Computed values

Calculations on HfWTi2O8 in P-4m2 with CHGNet 0.3.0 (machine-learned potential) yield a minimum optical phonon frequency ω_min at the Γ point (imaginary modes negative) of -193.2 cm⁻¹.